Calculated properties

Compound; Space group; System; Theory; Remark; Result
BaS2O6; R3; on the lattice of CaS2O6; r²SCAN+D3(BJ); without LO-TO splitting; maximum zone-center phonon frequency (no LO-TO splitting) 1247 cm⁻¹
BiMg4N6Sb; Cm; -; PBEsol; -; "arithmetic mean of the Voigt and Reuss shear moduli 53.90 GPa; E_VRH 139.5 GPa; highest zone-center phonon frequency of the computed cell 700.5 cm⁻¹; energy relative to the composition-weighted average of Mg2SbN3 and Mg2BiN3 in their Cmc21 forms 2.066 meV atom⁻¹; VRH Poisson's ratio 0.294; longitudinal wave speed cL in a polycrystal 6.040 km s⁻¹"